When a single Mg adatom on Hf(0001) is calculated with DFT (PBEsol) (remark: the same calculation in r2SCAN+rVV10 missed its lab check on barriers), the hopping barrier along the easiest diffusion direction is 0.091 eV.